| Formula | System | Theory | Be 2s contribution to the hole orbital after ionisation without geometry relaxation [%] | Share of the vertical-ionization hole orbital not accounted for by the isolated atoms' occupied shells [%] | Root-mean-square (RMS) radius of the orbital from which the electron is removed in vertical ionization [angstrom] |
|---|---|---|---|---|---|
| gaseous BeF | name: beryllium monofluoride | ωB97M-V//ωB97X-D3(BJ) | 82 | 14 | 1.4 |